LiZnN [F-43m] (start: r²SCAN) was studied in derived from G₀W₀@r2SCAN, where its calculated mismatch between the G0W0 gap and 1.7 eV equals 0.22 eV.

AgAlSe2 [P-4m2] (start: r²SCAN) was studied in derived from G₀W₀@r2SCAN, where its calculated mismatch between the G0W0 gap and 1.7 eV equals 0.48 eV.

GeI3Rb [R3c] (start: r²SCAN) was studied in derived from G₀W₀@r2SCAN, where its calculated mismatch between the G0W0 gap and 1.7 eV equals 0.01 eV.

Within derived from G₀W₀@r2SCAN, Mg2TiS4 [Cmmm] (start: r²SCAN) is found to have a calculated mismatch between the G0W0 gap and 1.7 eV of 0.09 eV.

Within derived from G₀W₀@r2SCAN, RbCd2As2H [I4mm] (start: r²SCAN) is found to have a calculated mismatch between the G0W0 gap and 1.7 eV of 0.49 eV.

Within derived from G₀W₀@r2SCAN, GaGeSe [R-3m] (start: r²SCAN) is found to have a calculated mismatch between the G0W0 gap and 1.7 eV of 0.38 eV.

Br3CsGe [P4mm] (start: r²SCAN) was studied in derived from G₀W₀@r2SCAN, where its calculated mismatch between the G0W0 gap and 1.7 eV equals 0.18 eV.

Within derived from G₀W₀@r2SCAN, Cl2Pd2S [I4_1/amd] is found to have a calculated mismatch between the G0W0 gap and 1.7 eV of 0.23 eV.

AsBrSn [P3m1] (start: r²SCAN) was studied in derived from G₀W₀@r2SCAN, where its calculated mismatch between the G0W0 gap and 1.7 eV equals 0.47 eV.